First-principles data

## Bi8Te9 [R-3m]
Meep, on r2SCAN+rVV10 results
wire-grid extinction ratio (ER) at λ = 248 nm: 9.3 dB
248 nm transmittance as a wire-grid polarizer: 37 %

## O6Pt2Sn [Pm]
Slack's formula on r2SCAN's elastic constants results
Slack-model lattice thermal conductivity κ_L at 300 K: 1.7 W/(m K)

## LiTb2Ir2 [Immm]
r2SCAN+rVV10 results
ħω_p (largest principal component): 4.62 eV
largest minus smallest principal plasma frequency: 0.98 eV

## O13Ta2Ti4 [Ima2]
r2SCANh results
calculated direct gap E_g^dir: 3.36 eV
calculated E_g^SOC: 3.36 eV
crystallographic density D_x: 6.84 g/cm³
energy relative to competing phases: 62 meV per atom

## C3Mo2Zr2 [C2/m]
r2SCAN meta-GGA results
enthalpy of formation: -0.62 eV per atom

## Lu3HfN4 [Pm-3m], spin-orbit: if heavy
the Boltzmann equation for a metal (on r2SCAN's electron-phonon coupling, with PBEsol's spin-orbit correction) results
phonon contribution to the electrical resistivity at 300 K at the r2SCAN level, with any spin-orbit coupling (SOC) correction included: 18.55 μΩ·cm
lowest principal value of ρ_e-ph at 300 K from r2SCAN with any correction for spin-orbit interaction: 18.55 μΩ·cm
r2SCAN electrical resistivity anisotropy ratio (max/min, including any SOC correction): 1.00
r2SCAN electron mean free path at 300 K, including any spin-orbit correction: 10.8 nm
r2SCAN Drude scattering time τ of electrons at 300 K, including any SOC correction: 10.7 fs
300 K resistivity of 8-nm-wide square nanowires from r2SCAN, corrected for spin-orbit interaction where applicable: 32.9 μΩ·cm

## antifluorite PRh2
linear response in r2SCAN results
λ_ep (r2SCAN): 0.18

## Mn6O12Te [R-3], temperature: 300
Boltzmann equation in the hybrid HSE06 results
remark: without scattering by spins
orientationally averaged κ_ph at T = 300 K from the BTE with HSE06 force constants: 4.17 W/(m K)
lowest principal lattice thermal conductivity (LTC) at 300 K from an HSE06 phonon BTE calculation: 2.61 W/(m K)
HSE06 Boltzmann-transport lattice thermal conductivity anisotropy (highest/lowest direction) at 300 K: 1.90

## CdGa2SiP4 [P-42m]
r2SCAN meta-GGA results
enthalpy of formation: -0.34 eV per atom

## As2CuLuZn [P3m1], temperature: 900, bands: hse06, carriers: electrons, doping: 19
strained cells' stresses (r2SCAN) results
AMSET input longitudinal modulus: 144 GPa

## In2O6SnTa2 [R-3]
r2SCAN+rVV10 results
crystallographic density D_x: 7.62 g/cm³
energy relative to competing phases: 172 meV per atom
E_coh per atom: 6.00 eV per atom
N(E_F): 0.13 per eV per atom

## CsGaTe2 [C2/c]
HSEsol results
calculated direct gap E_g^dir: 2.41 eV
crystallographic density D_x: 4.77 g/cm³
energy relative to competing phases: 28 meV per atom

## Hf4CN3 [R-3m]
r2SCAN meta-GGA results
solar absorption efficiency of a flat surface: 50 %
luminous transmittance in daylight (10 nm film): 44 %
plasmonic figure of merit −ε′/ε″ at 532 nm: 0.00
R at 532 nm: 38 %

## Cu2AgSi3P3S3 [P31m]
r2SCAN meta-GGA results
elastic shear modulus: 44 GPa
modulus of elasticity: 114 GPa

## π-SeSn
r2SCAN meta-GGA results
crystallographic density D_x: 5.73 g/cm³
energy relative to competing phases: 22 meV per atom
E_coh per atom: 3.33 eV per atom
experiment: SeSn (Pnma): cohesive energy 619 kJ/mol (heats of formation); SeSn (orthorhombic, Pnma): density 6.19 g/cm³

## MgSn4Te5 [I4/m]
evGW0 results
calculated band gap: 0.41 eV

## InS2Sn [P4/mmm]
r2SCAN meta-GGA results
elastic shear modulus: 24 GPa
modulus of elasticity: 64 GPa

## B2C2Hf3 [R-3m]
r2SCAN meta-GGA results
compression modulus: 245 GPa

## Mg2CdZnS4 [I-42m]
r2SCAN meta-GGA results
magnetic moment: 0.00 μB/atom

## BiSbTe3 [R3m]
r2SCAN+rVV10 results
compression modulus: 30 GPa

## InLiSSe [F-43m]
r2SCAN+rVV10 results
atomic volume: 19.9 Å³ per atom

## Be4Se5Zn [R3m]
r2SCAN+rVV10 results
crystallographic density D_x: 4.55 g/cm³
energy relative to competing phases: 27 meV per atom
E_coh per atom: 3.97 eV per atom

## MgTi5N6 [C2/m]
r2SCAN, for the best-conducting or the mean polarisation results
remark: above a zero of ε1 at 2.30 eV that is too damped to count
lowest plasmon energy (best-conducting or mean polarization): 11.93 eV

## NiO2Rb [C2/m]
r2SCAN+U results
crystallographic density D_x: 3.77 g/cm³
energy relative to competing phases: 2 meV per atom

## Zr4N5 [C2/m], (201) surface
DFT (PBEsol) results
WF: 3.47 eV

## CdNiPd2O6 [Cmmm], temperature: 300
Boltzmann equation in r2SCAN+U results
mean phonon thermal conductivity κ_ph at 300 K calculated using r2SCAN with a Hubbard U correction: 33.8 W/(m K)
lowest directional κ_L at 300 K (r2SCAN+U, phonon BTE): 29.44 W/(m K)
ratio of maximum to minimum directional lattice thermal conductivity at 300 K from the Boltzmann transport equation with r2SCAN+U: 1.38
average phonon linewidth-to-frequency ratio at 300 K from the Boltzmann transport equation with r2SCAN+U: 0.62 %
κ_C/(κ_P + κ_C) at T = 300 K (r2SCAN+U phonon BTE): 0.58 %

## Ti4Ta2C5 [C2/m]
isotropic Eliashberg theory in r2SCAN results
r2SCAN superconducting transition temperature from isotropic Eliashberg theory: 0.0 K

## BeGeOs [Fdd2]
r2SCAN meta-GGA results
elastic shear modulus: 136 GPa
modulus of elasticity: 340 GPa

## L10 CoNi
r2SCAN meta-GGA results
enthalpy of formation: -0.01 eV per atom

## CaP2Th [R-3m]
r2SCAN meta-GGA results
atomic volume: 25.7 Å³ per atom

## BeMgO2 [I-42d]
r2SCAN+rVV10 results
calculated band gap: 5.52 eV

## Sr2CaTi3Pd6Sb6 [Fdd2]
r2SCAN meta-GGA results
elastic shear modulus: 40 GPa
modulus of elasticity: 103 GPa